First-principles data

Cu₂Pt₇ (No. 162) / PBEsol / single-crystal elastic constant C33: 397.3 GPa / single-crystal elastic constant C44: 63.53 GPa / νH: 0.351 / polycrystalline P-wave velocity: 4.438 km/s / polycrystalline shear wave velocity: 2.128 km/s / elastic Debye temperature θD: 293.3 K
Ti₄GeN₃ (No. 194) / PBEsol / single-crystal elastic constant C33: 387.8 GPa / single-crystal elastic constant C44: 161.9 GPa / νH: 0.242